Computed values

Formula, System, Theory, Mean distance from O to 3 Al neighbours (for the defect's O) [Å], Net spin moment [μB]
AlN, "oxygen substitutional on nitrogen adjacent to an aluminum vacancy, q = -2, point group Cs", r2SCAN, 1.821, 0